single Sb atom adsorbed on Cu(110)
functional: transition-state theory on RPBE with r2SCAN+rVV10's prefactor
remark: the same calculation in r2SCAN+rVV10 missed its lab check on barriers
single-path hopping rate in the most favourable direction at 25 °C: 7.9e+06 s⁻¹
single-path hopping rate in the most favourable direction at 100 °C: 9.4e+07 s⁻¹
single-path hopping rate in the most favourable direction at 250 °C: 1.6e+09 s⁻¹
single-path hopping rate in the most favourable direction at 400 °C: 7.6e+09 s⁻¹

single F atom adsorbed on Mg(0001)
functional: transition-state theory on PBEsol with r2SCAN+rVV10's prefactor
remark: the same calculation in r2SCAN+rVV10 missed its lab check on barriers
single-path hopping rate in the most favourable direction at 25 °C: 6.2e+08 s⁻¹
single-path hopping rate in the most favourable direction at 100 °C: 3.6e+09 s⁻¹
single-path hopping rate in the most favourable direction at 250 °C: 2.7e+10 s⁻¹
single-path hopping rate in the most favourable direction at 400 °C: 8.3e+10 s⁻¹

isolated Ni adatom on Ru(0001) under 3% biaxial compressive strain
functional: transition-state theory on r2SCAN+rVV10
remark: not checked against measurements
single-path hopping rate in the most favourable direction at 25 °C: 1e+09 s⁻¹
single-path hopping rate in the most favourable direction at 100 °C: 5.3e+09 s⁻¹
single-path hopping rate in the most favourable direction at 250 °C: 3.5e+10 s⁻¹
single-path hopping rate in the most favourable direction at 400 °C: 1e+11 s⁻¹

individual Mo adatom on Pt(111) in the presence of 0.25 ML of coadsorbed Cl
functional: transition-state theory on PBEsol
remark: not checked against measurements; a lower route may have been missed; it has partly or wholly broken a bond of the surface; the clean slab's structure differs between functionals; the added element's arrangement is assumed; the prefactor is assumed, and may be tenfold off
single-path hopping rate in the most favourable direction at 25 °C: 41000 s⁻¹
single-path hopping rate in the most favourable direction at 100 °C: 2.3e+06 s⁻¹
single-path hopping rate in the most favourable direction at 250 °C: 2.4e+08 s⁻¹
single-path hopping rate in the most favourable direction at 400 °C: 3.3e+09 s⁻¹

a single Nb adatom on W(110)
functional: transition-state theory on PBEsol with r2SCAN+rVV10's prefactor
remark: the same calculation in r2SCAN+rVV10 missed its lab check on barriers
single-path hopping rate in the most favourable direction at 25 °C: 21 s⁻¹
single-path hopping rate in the most favourable direction at 100 °C: 3200 s⁻¹
single-path hopping rate in the most favourable direction at 250 °C: 1e+06 s⁻¹
single-path hopping rate in the most favourable direction at 400 °C: 2.5e+07 s⁻¹

single Os atom adsorbed on Au(111)
functional: transition-state theory on PBEsol with r2SCAN+rVV10's prefactor
remark: the same calculation in r2SCAN+rVV10 missed its lab check on barriers; only a scale, as the barrier is under 3 kT
single-path hopping rate in the most favourable direction at 250 °C: 1.7e+11 s⁻¹
single-path hopping rate in the most favourable direction at 400 °C: 3e+11 s⁻¹

a single Nb adatom on Ag(111)
functional: transition-state theory on RPBE with r2SCAN+rVV10's prefactor
remark: the same calculation in r2SCAN+rVV10 missed its lab check on barriers; only a scale, as the barrier is under 3 kT
single-path hopping rate in the most favourable direction at 25 °C: 8.1e+11 s⁻¹
single-path hopping rate in the most favourable direction at 100 °C: 9e+11 s⁻¹
single-path hopping rate in the most favourable direction at 250 °C: 1e+12 s⁻¹
single-path hopping rate in the most favourable direction at 400 °C: 1.1e+12 s⁻¹

a single Bi adatom on diamond(111), with one H on each top C atom
functional: transition-state theory on rev-vdW-DF2
remark: the same calculation in r2SCAN+rVV10 missed its lab check on barriers; a barrier under about 0.01 eV isn't resolved; the prefactor is assumed, and may be tenfold off; only a scale, as the barrier is under 3 kT
single-path hopping rate in the most favourable direction at 25 °C: 6.2e+12 s⁻¹
single-path hopping rate in the most favourable direction at 100 °C: 7.8e+12 s⁻¹
single-path hopping rate in the most favourable direction at 250 °C: 1.1e+13 s⁻¹
single-path hopping rate in the most favourable direction at 400 °C: 1.4e+13 s⁻¹

a single Nb adatom on bare WC(0001), ending in W
functional: transition-state theory on RPBE with r2SCAN+rVV10's prefactor
remark: the same calculation in r2SCAN+rVV10 missed its lab check on barriers
single-path hopping rate in the most favourable direction at 25 °C: 1.8e+06 s⁻¹
single-path hopping rate in the most favourable direction at 100 °C: 3.2e+07 s⁻¹
single-path hopping rate in the most favourable direction at 250 °C: 8.4e+08 s⁻¹
single-path hopping rate in the most favourable direction at 400 °C: 5.2e+09 s⁻¹

a single N adatom on Mo(211)
functional: transition-state theory on PBEsol with r2SCAN+rVV10's prefactor
remark: the same calculation in r2SCAN+rVV10 missed its lab check on barriers
single-path hopping rate in the most favourable direction at 25 °C: 87 s⁻¹
single-path hopping rate in the most favourable direction at 100 °C: 14000 s⁻¹
single-path hopping rate in the most favourable direction at 250 °C: 4.9e+06 s⁻¹
single-path hopping rate in the most favourable direction at 400 °C: 1.3e+08 s⁻¹

a single Os adatom on bare TiN(111), ending in Ti
functional: transition-state theory on rev-vdW-DF2
remark: the same calculation in r2SCAN+rVV10 missed its lab check on barriers; the program warned about an electronic state
single-path hopping rate in the most favourable direction at 25 °C: 6.2e+06 s⁻¹
single-path hopping rate in the most favourable direction at 100 °C: 7.7e+07 s⁻¹
single-path hopping rate in the most favourable direction at 250 °C: 1.4e+09 s⁻¹
single-path hopping rate in the most favourable direction at 400 °C: 6.7e+09 s⁻¹

single Na atom adsorbed on Ir(100)
functional: transition-state theory on PBEsol with r2SCAN+rVV10's prefactor
remark: the same calculation in r2SCAN+rVV10 missed its lab check on barriers; only a scale, as the barrier is under 3 kT
single-path hopping rate in the most favourable direction at 400 °C: 2.2e+11 s⁻¹

single Rh atom adsorbed on Re(0001)
functional: transition-state theory on PBEsol with r2SCAN+rVV10's prefactor
remark: the same calculation in r2SCAN+rVV10 missed its lab check on barriers
single-path hopping rate in the most favourable direction at 25 °C: 390 s⁻¹
single-path hopping rate in the most favourable direction at 100 °C: 39000 s⁻¹
single-path hopping rate in the most favourable direction at 250 °C: 7.5e+06 s⁻¹
single-path hopping rate in the most favourable direction at 400 °C: 1.4e+08 s⁻¹

isolated Mo adatom on Al(111) with 25% Ag in the top layer
functional: transition-state theory on r2SCAN+rVV10
remark: not checked against measurements; the adatom is metastable, as it's lower once it enters or rearranges the surface; functionals disagree on its spin; the added element's arrangement is assumed
single-path hopping rate in the most favourable direction at 25 °C: 290000 s⁻¹
single-path hopping rate in the most favourable direction at 100 °C: 7.9e+06 s⁻¹
single-path hopping rate in the most favourable direction at 250 °C: 3.4e+08 s⁻¹
single-path hopping rate in the most favourable direction at 400 °C: 2.7e+09 s⁻¹

single Mg atom adsorbed on Pd(111)
functional: transition-state theory on PBEsol
remark: the same calculation in r2SCAN+rVV10 missed its lab check on barriers
single-path hopping rate in the most favourable direction at 25 °C: 1e+11 s⁻¹

adsorbed Sn monomer on clean W$_{2}$N(001) in the tetragonal β-Mo$_{2}$N-type phase
functional: transition-state theory on rev-vdW-DF2
remark: the same calculation in r2SCAN+rVV10 missed its lab check on barriers; the surface is metastable, as it has a lower form
single-path hopping rate in the most favourable direction at 25 °C: 2.5e-08 s⁻¹
single-path hopping rate in the most favourable direction at 100 °C: 0.00027 s⁻¹
single-path hopping rate in the most favourable direction at 250 °C: 11 s⁻¹
single-path hopping rate in the most favourable direction at 400 °C: 4000 s⁻¹